monoclinic ordered CuInTe₀.₅S₁.₅ [C2] was studied in optPBE-vdW, where its V/N equals 24.3 Å³/atom. Within r2SCAN-L, orthorhombic ordered SrNi₂Mg₀.₅Zn₂.₅ [Cmmm] is found to have a V/N of 17.1 Å³/atom. Within DFT-PBEsol, hexagonal Al₂MgB₆ [P6/mmm] is found to have a V/N of 8.7 Å³/atom. cubic RhMo₃ [Pm3̄n] was studied in OFR2, where its V/N equals 15.0 Å³/atom. Within SevenNet-0 (machine-learned potential), monoclinic VNbTa₃ [C2/m] is found to have a V/N of 17.4 Å³/atom. Within SevenNet-0 (machine-learned potential), Al2InGaP3Sb [Amm2] is found to have a V/N of 24.1 Å³/atom. orthorhombic Pd₄NiCoFe₄Mn₂ [Pmm2] was studied in PET-OMat-S (machine-learned potential), where its V/N equals 13.4 Å³/atom. Within SevenNet-l3i5 (machine-learned potential), hexagonal CoFe₂Mn [P6̄m2] is found to have a V/N of 11.2 Å³/atom.